Computed values

Compound, Space group, Case, Functional, Vibrational energy ħω of P in the fixed host (lower of two modes across the path) [meV], Vibrational energy ħω of P in the fixed host (higher of two modes across the path) [meV]
moly disilicide (MoSi₂), No. 139, "interstitial P diffusion, kick-out path (P onto the Si site, Si ejected), highest saddle in the [001] direction, P bonded to 2 Si and 4 Mo, with off-lattice host Si", r2SCAN meta-GGA, 51, 60